First-principles data

LDA run on FeCoPI, sheet, +3% biaxial strain in its plane (remark: doubtful) finished: work function = 3.33 eV
r2SCAN run on ZrSiTe (zirconium silicon telluride), sheet, +3% uniaxial strain along a shortest lattice vector, other dimensions held finished: work function = 4.90 eV
r2SCAN run on TiSSe, sheet, +4% uniaxial strain in its plane, at right angles to a shortest lattice vector finished: work function = 5.54 eV
PBEsol run on TaS2, sheet, -1.2% uniaxial strain in its plane, at right angles to a shortest lattice vector finished: work function = 5.94 eV
PBEsol run on ZrReS4, sheet, on the lattice of MoReS4 finished: work function = 5.75 eV
r2SCAN+rVV10 run on HfZrS2Te2, sheet, +0.5% uniaxial strain in its plane, at right angles to a shortest lattice vector (remark: doubtful) finished: work function = 5.08 eV
r2SCAN run on ordered NbS1.5Te0.5, sheet (remark: doubtful) finished: work function = 5.94 eV
WC run on ordered GeS1.5Te0.5, sheet (remark: doubtful) finished: work function = 5.36 eV
r2SCAN run on WReSeS3, sheet, +2% uniaxial strain along a shortest lattice vector, other dimensions held (remark: doubtful) finished: work function = 4.10 eV
PBEsol run on AgSbGa2S5, sheet, +2% biaxial strain in its plane (remark: doubtful: the k-mesh, or the interpolation on it, may be too coarse) finished: work function = 4.14 eV
r2SCAN run on ordered SnSe0.75Te1.25, sheet (remark: doubtful) finished: work function = 5.56 eV
LDA run on MoReS4, sheet, +3% biaxial strain in its plane finished: work function = 4.61 eV
r2SCAN+rVV10 run on LiC12, sheet finished: work function = 3.31 eV
r2SCAN+rVV10 run on K2O, sheet, on the lattice of Tl2O finished: work function = 1.86 eV
PBEsol run on MoTe2, sheet, +3.2% biaxial strain in its plane finished: work function = 4.68 eV
PBEsol run on AgF (silver monofluoride), sheet, -1% biaxial strain in its plane finished: work function = 7.57 eV
PBEsol run on HfSnSSe3, sheet (remark: doubtful) finished: work function = 5.90 eV
optB88-vdW run on SnMoTe4, sheet (remark: doubtful) finished: work function = 4.75 eV
WC run on TiCl3 (titanium(III) chloride), sheet, +1% uniaxial strain along a shortest lattice vector finished: work function = 5.07 eV
HISS run on ZrSnTeS3, sheet (remark: doubtful) finished: work function = 5.86 eV
r2SCAN+rVV10 run on TaMoS2Se2, sheet, +4% uniaxial strain along a shortest lattice vector (remark: doubtful) finished: work function = 6.02 eV
r2SCAN run on InC12, sheet, on the lattice of LiC12 (remark: doubtful) finished: work function = 3.59 eV
LDA run on ZrTe2 (zirconium(IV) telluride), sheet finished: work function = 5.07 eV
r2SCAN+rVV10 run on SnSeTe, sheet finished: work function = 5.60 eV
r2SCAN run on GeSeTe, sheet, on the lattice of PtSeTe (remark: doubtful: a control may not isolate what it is meant to, or may not be quite as described) finished: work function = 5.37 eV
PBEsol run on UNI, sheet (remark: doubtful) finished: work function = 3.98 eV
r2SCAN+SOC run on TiTe2 (titanium(IV) telluride), sheet finished: work function = 4.92 eV
r2SCAN run on NbSnSe4, sheet, +2% biaxial strain in its plane finished: work function = 5.63 eV
rev-vdW-DF2 run on H2CoO2, sheet, spins up-up-down finished: work function = 2.20 eV
LDA run on TaSSe, sheet, on the lattice of MoSSe (remark: doubtful) finished: work function = 5.79 eV
sX-LDA run on ordered CdSe0.5Te0.5, sheet (remark: doubtful: this k-mesh is coarse for a metal) finished: work function = 5.04 eV
HSEsol run on NbMoS4, sheet (remark: doubtful: this k-mesh is coarse for a metal) finished: work function = 6.37 eV